First-principles data

r2SCAN meta-GGA predicts that Cs₂RhH₅ [Fmm2] has an enthalpy of formation of -0.24 eV atom⁻¹.
r2SCAN meta-GGA gives Sr₂PdGe₂O₇ [Cmcm] an enthalpy of formation of -2.14 eV atom⁻¹.
r2SCAN meta-GGA gives CoAuCl3 [R-3c] an enthalpy of formation of -0.57 eV atom⁻¹.
r2SCAN meta-GGA gives Tl2MgF4 [I4/mmm] an enthalpy of formation of -2.74 eV atom⁻¹.
r2SCAN+U gives strontium ferrate(VI) (SrFeO₄) [Pnma] an enthalpy of formation of -1.67 eV atom⁻¹.
r2SCAN+rVV10 gives CsKSr₂Cl₆ [R3] an enthalpy of formation of -2.65 eV atom⁻¹.
r2SCAN meta-GGA predicts that Co₂CuBe₃ [P4/mmm] (non-spin-polarized) has an enthalpy of formation of -0.20 eV atom⁻¹.
vdW-DF-cx predicts that Pa₂NTe₂ [P-3m1] has an enthalpy of formation of -1.03 eV atom⁻¹.
r2SCAN+U predicts that sodium nickelate (NaNiO₂) [Pmmn] has an enthalpy of formation of -1.35 eV atom⁻¹.
r2SCAN meta-GGA gives BaHgSe₂ [Pmc2₁] an enthalpy of formation of -1.35 eV atom⁻¹.
DFT (PBE) predicts that Hf₅Nb₂Te₄ [I4mm] has an enthalpy of formation of -0.51 eV atom⁻¹.
r2SCAN+U predicts that Cu₃CoO₆ [R3] has an enthalpy of formation of -0.78 eV atom⁻¹.
r2SCAN meta-GGA gives half-Heusler VRuSb an enthalpy of formation of -0.32 eV atom⁻¹.
r2SCAN+rVV10 gives NiTa₂Se₄ [P-3m1] an enthalpy of formation of -0.73 eV atom⁻¹.
r2SCAN+rVV10 predicts that NiTa₂Se₃S₂ [Cmcm] has an enthalpy of formation of -0.93 eV atom⁻¹.
r2SCAN meta-GGA gives Ca3Mn4O8 [R-3m] an enthalpy of formation of -2.45 eV atom⁻¹.
r2SCAN+rVV10 gives Ba3NiO5 [I4/mcm] an enthalpy of formation of -2.31 eV atom⁻¹.
r2SCAN+U gives BiFe(BO₃)₂ [R-3] an enthalpy of formation of -2.13 eV atom⁻¹.
r2SCAN meta-GGA gives NaBa₂ReH₆ [Fm-3m] an enthalpy of formation of -0.44 eV atom⁻¹.
rev-vdW-DF2 predicts that ZrCl [R-3m] has an enthalpy of formation of -1.45 eV atom⁻¹. Measurements on it find a formation enthalpy of -63 kcal/mol, or -1.37 eV/atom (single crystal, 298.15 K).
r2SCAN meta-GGA predicts that zinc tin phosphide (ZnSnP₂) [R3m] has an enthalpy of formation of -0.22 eV atom⁻¹. In the lab, ZnSnP2 (I-42d) shows a formation enthalpy of -86.6 kJ/mol, or -0.224 eV/atom.
r2SCAN meta-GGA predicts that CaCdF₄ [P4/mmm] has an enthalpy of formation of -3.37 eV atom⁻¹.
r2SCAN meta-GGA gives LuScCo6B4 [P6/mmm] an enthalpy of formation of -0.45 eV atom⁻¹.
r2SCAN+rVV10 predicts that BaBe2P2 [I4/mmm] has an enthalpy of formation of -0.88 eV atom⁻¹.